First-principles data

At the DFT-HSE06 level, a Si dangling bond (backed by three N) with added S near the interface of SiO2 on Si3N4 (6.8 Å into the amorphous Si3N4 from interface 1) (remark: one site in one model; the passivant also bonds to other atoms) shows a net spin moment (charge state -2) of 1 μB, a length of the S atom's shortest bond, to Si (charge state -2) of 2.234 Å, an intrinsic atomic orbital (IAO) charge of the S atom (charge state -2) of -0.23 e and a largest Hirshfeld spin of one atom, on N (charge state -2) of 0.37 μB.

According to DFT-HSE06, a Ga dangling bond with N_3 back-bonding and an added H, near the Si3N4-on-GaN(1-100) interface (0.6 Å into the GaN from interface 1) (remark: one site in one model) has a net spin moment (charge state +1) of 1 μB and a largest Hirshfeld spin of one atom, on N (charge state +1) of 0.50 μB.